Computed values

In4SeS3 (space group Pmn21), holes by r2SCAN + SOC (remark: The undoped crystal's own electrons and holes change the coefficient by 10 μV/K or more up to 10¹⁸ per cm³ at 900 K, and the second set's often at heavier doping and lower temperature too. Those values hang on the gap, and on giving electrons and holes the same relaxation time. r2SCAN usually makes a gap too narrow. HSE06 gives these bands a gap of 1.48 eV) => thermopower S with 1e+18 carriers/cm³ at 900 K 573 uV/K, thermopower S with 1e+19 carriers/cm³ at 900 K 543 uV/K, thermopower S with 1e+20 carriers/cm³ at 900 K 347 uV/K, thermopower S with 1e+21 carriers/cm³ at 900 K 151 uV/K
orthorhombic K₂Mn₂O₁₅Si₄Zn₄ (space group Imm2) by r2SCAN+U => square root of the per-axis mean-square displacement (MSD) of K at 298 K 0.133 Å, square root of the per-axis mean-square displacement (MSD) of Zn at 298 K 0.086 Å, square root of the per-axis mean-square displacement (MSD) of Mn at 298 K 0.090 Å, square root of the per-axis mean-square displacement (MSD) of Si at 298 K 0.079 Å, square root of the per-axis mean-square displacement (MSD) of O at 298 K 0.113 Å
rhombohedral MoO₁₂Y₆ (space group R3̄), holes in the valence band by r2SCAN + SOC => thermopower S with 1e+18 carriers/cm³ at 900 K 847 uV/K, thermopower S with 1e+19 carriers/cm³ at 900 K 649 uV/K, thermopower S with 1e+20 carriers/cm³ at 900 K 450 uV/K, thermopower S with 1e+21 carriers/cm³ at 900 K 251 uV/K
orthorhombic LaS₃Sc (space group Pnma), at 300 K by r2SCAN meta-GGA => cutoff frequency for 50% of the phonon heat transport in 100 nm grains 72 cm⁻¹, cutoff frequency for 90% of the phonon heat transport in 100 nm grains 260 cm⁻¹